* isolated neutral Os–Ir atom pair, lowest electronic state found, relative to the separate atoms: scalar-relativistic Hartree-Fock (remark: not checked against measurements; lacks spin-orbit coupling, which matters here) interaction energy (1.1 Å apart) 184.7 eV, interaction energy (1.2 Å apart) 113.0 eV, interaction energy (1.3 Å apart) 68.95 eV, interaction energy (1.4 Å apart) 42.02 eV, interaction energy (1.5 Å apart) 25.71 eV, interaction energy (1.6 Å apart) 15.96 eV